DFT results

Formula; Method; Shortest bond from adsorbate Br to surface Sc [Å]; Shortest bond from adsorbate Cl to surface Sc [Å]; Al-Br bond length within the adsorbate [Å]; Longest Al-Cl bond length within the adsorbate [Å]
AlBrCl3 adsorbed on Al/Sc-terminated Al3Sc(111); rev-vdW-DF2; 2.91; 2.68; 2.44; 2.23